At the r2SCAN level, a calcium dopant on an yttrium site complexed with a silicon dopant on an yttrium site in C-type Y$_2$O$_3$ (charge 0, C1 symmetry, local vibrational mode: the 2nd highest of 4, mainly a stretch of O-Si) (remark: its lab check passed, but had no case like this) shows a mode frequency (harmonic) of 772 1/cm, a wavenumber ν̃ in the harmonic approximation (Si-30 replacing Si-28 on the defect's Si site) of 763 1/cm and a harmonic vibrational frequency with ¹⁸O substituted for ¹⁶O at an O site 1.69 Å from the defect Si atom of 751 1/cm.

At the HSE06 on r2SCAN+rVV10 geometries level, a free-standing (001) slab of polar orthorhombic (Pca21) ZrO$_2$ with 3 cation layers (polar axis along c, 2 H$_2$O adsorbed on each surface and 1 H⁺ transferred from the positive to the negative surface per 27 Å² cell) (remark: not checked against measurements; the bare film is only metastable; sensitive to the arrangement of H) shows an ionization energy shift with respect to the bare film (referenced to the bulk band edge, average of both faces) of -1.44 eV.

According to DD-r2SCAN, an aluminum dopant on a hafnium site complexed with a tungsten dopant on a hafnium site in ordered Hf$_{0.5}$Zr$_{0.5}$O$_2$ (#7) (ordered alloy, lowest-energy configuration for each charge state) (remark: not checked against measurements) has a (+1/0) charge transition level above the VBM of 3.64 eV, a pressure derivative of the (+1/0) level position above the valence-band maximum of 6 meV/GPa and a ∂(E$_{CBM}$ − ε(+1/0))/∂P of 8 meV/GPa.

According to HSE06, a sulfur dopant on an oxygen site complexed with a titanium dopant on a hafnium site in monoclinic HfO$_2$ (charge -2, spin 1, on the O site with 3 Hf at a mean 2.08 Å, about C1 symmetry, nucleus: O with 3 Hf at 2.10 to 2.15 Å and 1 Ti at 2.22 Å, 2.22 Å from the atom with the most spin) has an oxygen-17 hyperfine interaction tensor eigenvalue closest to zero of 0.81 MHz, a ¹⁷O principal hyperfine coupling constant (middle by magnitude) of -1.08 MHz, a ¹⁷O principal hyperfine coupling constant (largest in magnitude) of 3.37 MHz and a core-polarization contribution to the ¹⁷O isotropic hyperfine coupling constant of 0.73 MHz.

At the r2SCAN + Boltzmann transport level, AuCu3-type YSn$_3$ (#221) (remark: this method missed its lab check; the phonons aren't converged) shows a phonon-limited electrical resistivity at 295 K of 28.0 uOhm cm and a phonon-limited electrical resistivity at 373 K of 35.2 uOhm cm.

At the DD-PBE0 level, F occupying the oxygen site in underdense a-InGaZnO$_4$ (ρ = 5.53 g cm⁻³) (nearest neighbors of the original O atom: Ga (1.90 Å), Zn (2.02 Å), In (2.11 Å), Zn (2.12 Å), E$_F$ = E$_C$, vs. ½F$_2$ and ½O$_2$) (remark: a learned potential made the glass; not checked against measurements; one site in one model; it settled at another place or with other bonds) shows a formation energy at charge +1 of -0.62 eV.

At the r2SCAN+rVV10 level, polar orthorhombic (Pca21) HfO$_2$ with Be on 3.12% of the cation sites and compensating vacancies on 1.56% of the O sites ((001) film, equibiaxial strain 0%, one SQS realization (Hf$_{31}$BeO$_{63}$), lowest unconstrained path found for polarization switching in 32 f.u.) (remark: not checked against measurements) shows a polarisation switching barrier of 47.9 meV per formula unit.

At the r2SCAN level, one impact of a neutral 25 eV Ar atom on bare Al(100) (incident along the normal, on a line that passes 1.06 Å from Al at the top and 1.96 Å from Al at the top, slab at 0 K) (remark: not checked against measurements; one trajectory, not a mean) shows a post-impact energy of the relaxed slab and all species leaving it, kinetic energy excluded, with respect to the original slab and the isolated projectile of 1.06 eV.